First-principles data

Within r2SCAN meta-GGA, AuCsS (Cmcm) is found to have a volume of 34 Å3/atom.

Al2S3 (Imm2) was studied in SevenNet-l3i5 (machine-learned potential), where its volume equals 22 Å3/atom.

Within HSE06 hybrid DFT, LuHf2NbO8 (I-4) is found to have a volume of 11 Å3/atom.

Within r2SCAN0, CuAgZnSnS4 (I-4) is found to have a volume of 21 Å3/atom.